1. β-silicon nitride (P6₃/m, #176), V_{Si}–Oᵢ pair, charge +3, spin 1/2, about C1 symmetry, nucleus: N with 1 N at 1.36 Å and 2 Si at 1.77 to 1.83 Å, 1.36 Å from the atom with the most spin: r2SCAN on HSE06 geometries C_Q(¹⁴N) 5.78 MHz, N↑ − N↓ in the atom's Voronoi cell 0.109 electrons